Calculated properties

Calculations on the H-elimination step cyclo[CCCH2CH2CCHCH2CH]* → cyclo[CCCH2CH2CCCH2CH]* + H* on an Ru(0001) slab with harmonic transition-state theory on optB88-vdW//rev-vdW-DF2 (remark: the same calculation in rev-vdW-DF2 missed its lab check on barriers) yield a log10 of the forward rate constant in s⁻¹ (200 °C) of 10.7, a log10 of the forward rate constant in s⁻¹ (300 °C) of 11.2, a log10 of the forward rate constant in s⁻¹ (400 °C) of 11.5 and a log10 of the backward rate constant in s⁻¹ (300 °C, per site at unit coverages) of 7.4.